Computed values

Ba-Y-Zn compound Ba₃YZn₄ [P4/mmm] | r²SCAN | electrons per atom (filled shells, Ba 5p) 6.0 | band centre from the Fermi level (filled shells, Ba 5p) -14.08 eV | electrons per atom (filled shells, Y 4d) 2.7 | band centre from the Fermi level (filled shells, Y 4d) -1.51 eV | electrons per atom (filled shells, Zn 3d) 10 | band centre from the Fermi level (filled shells, Zn 3d) -7.21 eV
PdPt₃Se₈ (palladium platinum selenide) [R-3m] | r2SCAN+rVV10 | electrons per atom (filled shells, Pd 4d) 8.7 | band centre from the Fermi level (filled shells, Pd 4d) -4.09 eV | electrons per atom (filled shells, Pt 5d) 8.4 | band centre from the Fermi level (filled shells, Pt 5d) -4.20 eV | electrons per atom (filled shells, Se 4p) 4.3 | band centre from the Fermi level (filled shells, Se 4p) -3.44 eV
Pt-Au-Zn compound Pt₂AuZn₈ [Immm] | r²SCAN | electrons per atom (filled shells, Pt 5d) 9.4 | band centre from the Fermi level (filled shells, Pt 5d) -3.69 eV | electrons per atom (filled shells, Au 5d) 9.8 | band centre from the Fermi level (filled shells, Au 5d) -5.51 eV | electrons per atom (filled shells, Zn 3d) 10 | band centre from the Fermi level (filled shells, Zn 3d) -7.69 eV
Rb₂Po [Fm-3m] | r2SCAN+rVV10 | electrons per atom (filled shells, Rb 4p) 6.0 | band centre from the valence band top (filled shells, Rb 4p) -11.03 eV | electrons per atom (filled shells, Po 6p) 5.3 | band centre from the valence band top (filled shells, Po 6p) -0.23 eV